First-principles data

## tetragonal CoTlLi2O4 (I-42m)
r²SCAN+U results
energy separation to the next valence band of the same spin: 1.14 eV
separation of the valence-band edges of the two spin channels: 0.42 eV

## monoclinic RuPbCl6 (C2/m)
r²SCAN+rVV10 results
energy separation to the next valence band of the same spin: 0.46 eV

## tetragonal AuK2Cl4 (P4/mmm)
r²SCAN+rVV10 results
energy separation to the next valence band of the same spin: 1.54 eV

## rhombohedral Rh5Ba6O15 (R32)
r²SCAN results
energy separation to the next valence band of the same spin: 0.07 eV

## KNa4FeO4 (Pbca)
r²SCAN+U results
energy separation to the next valence band of the same spin: 0.00 eV

## monoclinic Mn2O4B (P21/c)
r²SCAN+U results
energy separation to the next valence band of the same spin: 0.00 eV

## orthorhombic Np2Sr2N5 (Ima2)
r²SCAN results
energy separation to the next valence band of the same spin: 0.00 eV

## rhombohedral SnFeLa2O6 (R-3)
r²SCAN+U results
energy separation to the next valence band of the same spin: 0.90 eV

## KZnMnBr5 (C2/c)
r²SCAN+U+rVV10 results
energy separation to the next valence band of the same spin: 0.00 eV

## TlFe2Se2 (Cmcm)
r²SCAN results
energy separation to the next valence band of the same spin: 0.64 eV

## Mg2FeNbO6 (R3)
r²SCAN+U results
energy separation to the next valence band of the same spin: 0.00 eV

## monoclinic CrKP2Se3S4 (C2)
r²SCAN+rVV10 results
energy separation to the next valence band of the same spin: 0.14 eV